Computed values

reaction of adsorbed HF with adsorbed O to form adsorbed OH and adsorbed F on copper (111) by harmonic transition-state theory on r²SCAN+rVV10//rev-vdW-DF2 (remark: the same calculation in rev-vdW-DF2 missed its lab check on barriers; a lower minimum lies just before the saddle) => log10 of the forward rate constant in s⁻¹ (200 °C, per site at unit coverages) 13.0, log10 of the forward rate constant in s⁻¹ (300 °C, per site at unit coverages) 13.1, log10 of the forward rate constant in s⁻¹ (400 °C, per site at unit coverages) 13.1
AlH(CH3)(ads) → AlH(ads) + CH3(ads) on RuAl(100) with Al termination by harmonic transition-state theory on optB88-vdW//rev-vdW-DF2 (remark: the same calculation in rev-vdW-DF2 missed its lab check on barriers) => log10 of the forward rate constant in s⁻¹ (200 °C) 8.8, log10 of the forward rate constant in s⁻¹ (300 °C) 9.5, log10 of the forward rate constant in s⁻¹ (400 °C) 10.0, log10 of the backward rate constant in s⁻¹ (300 °C, per site at unit coverages) 9.8